Computed values

| formula | symmetry | system | theory | remark | result | experimental value |
|---|---|---|---|---|---|---|
| PdAu₂Te₆ | No. 162 | (0001) surface plane | r2SCAN+rVV10 | - | work function 4.99 eV | - |
| calcium peroxide | No. 139 | - | r2SCAN | - | formation energy per atom -2.08 eV per atom | formation enthalpy -157.5 kcal/mol |
| Zr2V2C3 | C2/m | dilute As solute | r2SCAN | - | C-site substitutional solution enthalpy of As 1.17 eV; C-site substitutional solution enthalpy of As at solute saturation 3.20 eV; As_C defect relaxation volume ΔV_rel 12.2 Å^3 | - |
| NiAs-type palladium monotelluride | - | - | r2SCAN+rVV10 | - | bulk modulus K 111 GPa | - |
| bismuth(III) sulfide | No. 166 | - | QSGW with the vertex | - | quasiparticle band gap from QSGW including vertex corrections 1.21 eV; minimum direct band gap from QSGW with vertex corrections 1.21 eV | Bi2S3 (Pnma): smallest direct gap 1.7 eV (electrodeposited film); Bi2S3 (orthorhombic, Pnma): band gap 1.25 eV |
| Al₃₂Si₁₅CTe₁₆ | No. 81 | - | HSEsol | - | calculated VBM–CBM gap 1.35 eV | - |
| Th₂CI₃ | No. 12 | (101̄) surface plane | r2SCAN+D4 | - | work function 3.68 eV | - |
| KZr2Te6 | Immm | - | r2SCAN+rVV10 | - | volume per atom 31.2 A^3/atom | - |
| rhombohedral LaAlO3 | R-3c | interstitial Li | the study of a defect (r2SCAN, against HSE06's band edges, with one trapped carrier's self-interaction removed) | - | defect formation energy at mid-gap under the most favorable growth conditions 1.58 eV; formation energy of the interstitial with the Fermi level at midgap, referenced to the pure element 1.38 eV | - |
| LiSc₂O | No. 166 | - | r2SCAN | - | volume per atom 17.1 A^3/atom | - |
| YCu4Zn8 | I4/mmm | - | r2SCAN | - | formation energy per atom -0.23 eV per atom | - |
| zircon-type yttrium arsenate | - | Mgᵢ | r2SCAN | with the framework broken | E_b of one added Mg atom 0.45 eV | - |
| tin sesquioxide | No. 14 | (100) surface plane | r2SCAN+rVV10 | - | VBM depth below vacuum 5.62 eV | - |
| kesterite copper zinc silicon sulfide | - | - | r2SCAN | - | calculated density 4.04 g/cm³; energy relative to the most stable decomposition products -18 meV atom⁻¹; cohesive energy E_c 3.90 eV per atom | Cu2ZnSiS4 (orthorhombic, Pmn21): density 3.964 g/cm³ (calculated from X-ray cell) |
| RbCd4As3 | R-3m | (10-14) surface | the study of adsorption in HSE06+D4 (starting from r2SCAN's structures) | - | E_ads of CO (HSE06+D4) -0.19 eV | - |
| K₄BaNb₅O₁₅ | No. 123 | - | r2SCAN | - | volume per atom 13.0 A^3/atom | - |
| BeGa₂SiN₄ | No. 82 | - | r2SCAN | - | magnetic moment 0.00 Bohr magnetons per atom | - |
| MnFeCo₆ | No. 38 | (001) surface plane | r2SCAN | - | specific surface energy 2.41 J m⁻² | - |
| BaMnPF | P4/nmm | - | r2SCAN+rVV10 | - | calculated density 4.95 g/cm³; energy relative to the most stable decomposition products -19 meV atom⁻¹; cohesive energy E_c 4.79 eV per atom | - |
| Ca₆Ir₂In | No. 71 | - | r2SCAN | - | formation energy per atom -0.39 eV per atom | - |
| Ba₂CdTe₃ | No. 62 | - | r2SCAN | - | calculated density 5.56 g/cm³; energy relative to the most stable decomposition products 9 meV atom⁻¹; cohesive energy E_c 3.58 eV per atom | - |
| LiBaN | No. 62 | - | r2SCAN | - | calculated density 4.72 g/cm³; energy relative to the most stable decomposition products 34 meV atom⁻¹; cohesive energy E_c 3.32 eV per atom | - |
| Na₃SbTe₃ | No. 198 | - | HSE06 | - | calculated min. direct gap 2.11 eV; calculated fundamental gap including spin–orbit effects 1.86 eV | - |
| NaCa₉Ti₉TaSi₁₀O₅₀ | No. 1 | - | r2SCAN+U | - | magnetic moment 0.00 Bohr magnetons per atom | - |